Computed values

r²SCAN gives a neutral Y-site vacancy (15-fold site) in Y₅Sb₃ (No. 193) (supercell size: 32 atoms, chemical potential limit: Sb-rich) a formation energy of 0.43 eV.

r²SCAN gives a neutral Ni vacancy (next to 10 Ni and 2 Sn) in Ni5Sn (R32) (24-atom cell, Ni-rich) a formation energy of 1.08 eV.

HSE gives a neutral Zn vacancy (site 2 of 2) in BeCd3Zn2Te6 (P1) (24-atom cell, from the pure elements) (remark: doubtful: it includes the strain energy of another functional's geometry) a formation energy of 3.03 eV.

HSE predicts that a neutral Ca vacancy (site 2 of 2) in Ca2IrB (R3m) (28-atom cell, from the pure elements) (remark: doubtful: it includes the strain energy of another functional's geometry) has a formation energy of 1.62 eV.

HSE gives a neutral B-on-C antisite (site 2 of 2) in YLaBC₂ (No. 107) (25-atom cell, μi = μi(pure element)) (remark: doubtful: it includes the strain energy of another functional's geometry) a formation energy of 0.35 eV.

r²SCAN+SOC gives a neutral Hf-site vacancy (site 3 of 3) in Zr₂Hf₃C₃N₂ (No. 1) (30-atom cell, μi = μi(pure element)) (remark: doubtful: it includes the strain energy of another functional's geometry) a formation energy of 8.05 eV.

rVV10 gives a neutral Mo self-interstitial in MoReV₂S₈ (No. 25) (24-atom cell, μi = μi(pure element)) a formation energy of 2.30 eV.

r²SCAN+D3(BJ) predicts that neutral interstitial H in Cd₃S₂Se (No. 71) (30-atom cell, μi = μi(pure element)) (remark: doubtful: it includes the strain energy of another functional's geometry) has a formation energy of 0.88 eV.

PET-OMat-S (machine-learned potential) predicts that a neutral Cu-on-Co antisite in Cu₃Co₃S₈ (No. 166) (28-atom cell, μi = μi(pure element)) has a formation energy of 1.43 eV.

MACE-MPA-0 (machine-learned potential) gives a neutral Pd-on-Ga antisite in Nb6PdGa (Pm-3) (32-atom cell, from the pure elements) a formation energy of -0.02 eV.

PET-OMat-S (machine-learned potential) predicts that a neutral Al-site vacancy (site 3 of 3) in Al₄Ga₃MgBa₂ (No. 115) (30-atom cell, μi = μi(pure element)) has a formation energy of 0.38 eV.

DFT-LDA gives a neutral Sn self-interstitial in stannous chloride (SnCl₂) (No. 12) (supercell size: 27 atoms, chemical potential limit: Cl-rich) (remark: doubtful: it includes the strain energy of another functional's geometry) a formation energy of 4.11 eV.

HSE gives a neutral Sb-on-As antisite (site 2 of 3) in AlGaAsSb (No. 1) (36-atom cell, μi = μi(pure element)) (remark: doubtful: it includes the strain energy of another functional's geometry) a formation energy of 0.52 eV.

SevenNet-l3i5 (machine-learned potential) gives a neutral O interstitial in SrRh2O6 (P-31m) (27-atom cell, from the pure elements) a formation energy of 0.70 eV.

GGA-PBEsol predicts that a neutral Y vacancy in LaYO3 (P-6m2) (30-atom cell, from the pure elements) has a formation energy of 11.96 eV.

PBEsol+D3(BJ) predicts that a neutral Te-site vacancy in CdMg₂TeO₆ (No. 146) (40-atom cell, μi = μi(pure element)) (remark: doubtful: it includes the strain energy of another functional's geometry) has a formation energy of 13.93 eV.

HSE predicts that a neutral Ca-on-Ru antisite in Zn₃RuCa₂ (No. 166) (24-atom cell, μi = μi(pure element)) (remark: doubtful: it includes the strain energy of another functional's geometry) has a formation energy of 2.46 eV.

HSE predicts that a neutral Ag self-interstitial in AgNa₂P (No. 63) (32-atom cell, μi = μi(pure element)) (remark: doubtful: it includes the strain energy of another functional's geometry) has a formation energy of 1.64 eV.

SevenNet-0 (machine-learned potential) predicts that a neutral Pd-on-Mo antisite in PdPt₆Mo (No. 123) (32-atom cell, μi = μi(pure element)) has a formation energy of 1.24 eV.

MACE-MPA-0 (machine-learned potential) predicts that a neutral S vacancy (site 2 of 2) in HgZn5S4Te2 (R3) (24-atom cell, from the pure elements) has a formation energy of 2.55 eV.

MACE-MPA-0 (machine-learned potential) predicts that a neutral Ga-on-Pt antisite in Ga₂Zn₂Pt₂Sc (No. 166) (28-atom cell, μi = μi(pure element)) has a formation energy of 1.40 eV.

r²SCAN gives a neutral Ti-site vacancy in TiSrBaSe₄ (No. 11) (28-atom cell, μi = μi(pure element)) a formation energy of 5.99 eV.

r²SCAN+rVV10 gives a neutral Si-site vacancy (site 2 of 3) in PdPt₃Zr₂Si₄ (No. 115) (40-atom cell, μi = μi(pure element)) a formation energy of 1.71 eV.

r²SCAN+SOC gives neutral interstitial N in MoW₇ (No. 166) (supercell size: 32 atoms, chemical potential limit: W-rich) (remark: doubtful: it includes the strain energy of another functional's geometry) a formation energy of 1.34 eV.